DFT results

At the DFT-r2SCAN level, Cr3C2 (Pnma) (remark: metallic, and in good metals electrons carry most of the heat) shows a bulk over shear modulus of 1.41, a longitudinal sound speed of 8.22 km/s, a transverse sound speed of 4.97 km/s, a mean sound speed of 5.49 km/s, a Debye temperature of 789 K and a minimum lattice thermal conductivity of 2.4 W/(m K).